{"formula": "amorphous In-Ga mixed oxide with a molar In-to-Ga ratio of 1:5", "case": "O atom (bonded to 3 Ga; 3.00 Å from the defect) at an O vacancy (charge 0; the missing O was bonded to 1 In and 2 Ga; nearest metals In at 1.8 Å, Ga at 1.8 Å, Ga at 3.0 Å, Ga at 3.1 Å and Ga at 3.5 Å)", "xc": "DFT (r2SCAN)", "remark": "such values missed their lab check; a learned potential made the glass", "¹⁷O QCC (C_Q) [MHz]": 4.27, "η (EFG)": 0.71}
{"formula": "amorphous In-Ga mixed oxide with a molar In-to-Ga ratio of 2:1", "case": "O atom (bonded to 4 In; 3.13 Å from the defect) at interstitial H (charge -1; as a hydroxyl; nearest metals Ga at 2.6 Å, In at 2.7 Å, In at 2.7 Å, In at 2.8 Å and Ga at 3.0 Å)", "xc": "HSE06 on r2SCAN geometries", "remark": "such values missed their lab check; a learned potential made the glass; it may ionize in a larger cell; metals trap two of the electrons, and in HSE06 such forms are almost never as stable as charge +1", "¹⁷O QCC (C_Q) [MHz]": 3.12}